SevenNet-0 (machine-learned potential) run on MgPtF6 (P-31c) finished: B0 = 39 GPa
r2SCAN run on Mn2Pd3 (I4/mmm, tetragonal), spin-parallel state finished: net magnetization = 1.87 μB/atom
DD-RSH-CAM run on Ag2AsOF5 (Imm2, orthorhombic), under biaxial strain of +2% in the (001) plane, other dimensions fixed finished: calculated band gap = 6.58 eV
DD-RSH-CAM run on F (elemental fluorine) (R-3m, rhombohedral), 8 GPa finished: calculated band gap = 11.60 eV